* Sr2Pd3CuSn4 (P-4m2): r2SCAN electrons per atom (filled shells, Pd 4d) 9.4, band centre from the Fermi level (filled shells, Pd 4d) -3.31 eV, electrons per atom (filled shells, Cu 3d) 9.8, band centre from the Fermi level (filled shells, Cu 3d) -3.06 eV, electrons per atom (filled shells, Sn 5s) 1.5, band centre from the Fermi level (filled shells, Sn 5s) -7.48 eV